Computed values

Q: What does r2SCAN on HSE06 geometries give for Be on C's site in 4H-SiC in P63mc (4H polytype, charge -1, spin 1/2, on the quasi-cubic site of C, about Cs symmetry, nucleus: Si with 3 C at 1.88 to 1.92 Å and 1 Be at 2.02 Å, 2.02 Å from the atom with the most spin, mean of 2 alike)?
A: The site spin magnetisation (Voronoi-cell integration) is 0.155 electrons.

Task: estimate the HISS result for Y on Hf's site next to a vacancy of O in monoclinic HfO2 in P21/c (on the O site with 3 Hf neighbours at a mean 2.08 Å, net spin 0 μB at charge +1 and 1 μB at charge 0, in a metastable form at charge 0) (remark: such values missed their lab check).
Answer: vertical PL energy, conduction band electron captured by the defect at q = +1 0.63 eV and vertical optical transition energy for electron ionization at q = 0 3.42 eV

Task: estimate the rev-vdW-DF2 result for CH3CHOH adsorbed on CH2CHCHCH2-precovered Ru(0001) with 2.0 CH2CHCHCH2 per nm² (supercell area of 1.02 nm²) (remark: this method missed its lab check on clean surfaces).
Answer: formation energy relative to CH4(g), H2O(g) and H2(g) 1.40 eV and adsorption energy relative to that on the clean surface (positive = destabilized) 0.17 eV

Q: What does binary-encounter-Bethe (BEB) theory on Hartree-Fock orbitals with an ωB97M-V threshold give for gaseous AlCl2Br (name: bromodichloroaluminium) (remark: this method missed its lab check)?
A: The peak value of the total electron ionisation cross-section Q_ion is 12.1 Å².